Calculated properties

monoclinic Hf3ZrS8 [C2/m, #12]
functional: PBE+D3(BJ)
reciprocal of the direction-averaged inverse hole effective mass: 0.648 m₀

rhombohedral GaAl3O6 [R3, #146], under +5.4% shear between [11-20] and [0001]
functional: GGA-PBE
reciprocal of the direction-averaged inverse hole effective mass: 1.819 m₀

orthorhombic Sc7InN8 [Cmmm, #65]
functional: r²SCAN
reciprocal of the direction-averaged inverse hole effective mass: 0.395 m₀

trigonal YLuAl2O6 [P-3m1, #164], +1.6% (0001) biaxial strain, out-of-plane dimension fixed
functional: GGA-PBE
reciprocal of the direction-averaged inverse hole effective mass: 1.206 m₀
⟨σ_∥⟩ (tension positive): 5.588 GPa

monoclinic CuMn2SbSe4 [Cm, #8]
functional: GGA-PBEsol
remark: doubtful: the gap is so narrow that the bands may be inverted
reciprocal of the direction-averaged inverse hole effective mass: 0.904 m₀

trigonal InGa3Al2N6 [P3m1, #156]
functional: LDA
reciprocal of the direction-averaged inverse hole effective mass: 0.630 m₀

monoclinic Cd2SSe [Cm, #8], under +4.5% shear between [100] and [010]
functional: r²SCAN
reciprocal of the direction-averaged inverse hole effective mass: 0.337 m₀
strain energy per atom: 2.459 meV atom⁻¹
shear stress: 0.638 GPa

monoclinic MgZnGe2O6 [C2/c, #15], at the lattice parameters of MgZnSi2O6
functional: r²SCAN
remark: doubtful
reciprocal of the direction-averaged inverse hole effective mass: 3.358 m₀